Calculated properties

compound, system, theory, remark, result
otherwise hydrogen-terminated Ge(110) surface, "reaction AsH2* + H* → AsH* + H2(g) (elimination from an adsorbed fragment; the group's H leaves with the other site's H) at two bonded surface atoms (Ge-AsH2 and Ge-H), lateral cell area of 1.36 nm²", rev-vdW-DF2//r²SCAN+rVV10, not checked against measurements; the path's product lies well above the lowest, reverse barrier (from the adsorbed products) -0.05 eV
non-crystalline SiO2 with 4.1 F atoms per square nanometre, "etch step (*O)SiF3 + CF3(g) → *O• + SiF3(CF3)(g) (CF3• breaking the last Si-O back bond, from the Si side; once the site has reacted with 2 HF), initial Si site coordination: 3 F at 1.56/1.57/1.57 Å + 1 O at 1.60 Å, A_cell = 1.45 nm²", r²SCAN+rVV10, "this method missed its lab check on barriers; a lower path may exist; one patch of a glass that a learned potential made; one site of one small amorphous model; other bonds change too; semilocal DFT tends to lower or remove radicals' barriers; the surface is metastable, as it has a lower form", "reverse barrier (from the adsorbed products) 0.42 eV; overall barrier (largest rise from any state to a later one, desorption included) 3.26 eV"